Simulation summary

| formula | case | functional | remark | segregation energy from the same sort of site in bulk CuAl2 (negative if bound) (most stable site) [eV] |
|---|---|---|---|---|
| interstitial N at the (112)[1-10] symmetric tilt grain boundary in θ-CuAl2 | 1.21 solute atoms per nm² | RPBE | not checked against measurements; may include another fault beside the boundary; a lower structure may exist; the solute's site lies off the boundary plane | 0.01 |